DFT results

[r2SCAN shifted to the HSE06 gap] monoclinic TiO₅Se in No. 15: refractive index n (λ → ∞) = 1.97, ε_∞ = 3.89, refractive index n (λ = 589 nm) = 2.03, birefringence in the long-wavelength limit = 0.187, Δn at 589 nm = 0.219, Abbe number V_d = 23
[r2SCAN shifted to the HSE06 gap] tetragonal BeAgAsO₄ in No. 82: refractive index n (λ → ∞) = 1.76, ε_∞ = 3.10, refractive index n (λ = 589 nm) = 1.78, birefringence in the long-wavelength limit = 0.024, Δn at 589 nm = 0.027, Abbe number V_d = 46
[r2SCAN shifted to the HSE06 gap] BaHgPdF6 in C2: refractive index n (λ → ∞) = 1.73, ε_∞ = 3.00, refractive index n (λ = 589 nm) = 1.77, birefringence in the long-wavelength limit = 0.096, Δn at 589 nm = 0.123, Abbe number V_d = 25
[r2SCAN shifted to the HSE06 gap] monoclinic Li₂Sr₂AlP₃O₁₂ in No. 14: refractive index n (λ → ∞) = 1.62, ε_∞ = 2.62, refractive index n (λ = 589 nm) = 1.63, birefringence in the long-wavelength limit = 0.007, Δn at 589 nm = 0.007, Abbe number V_d = 83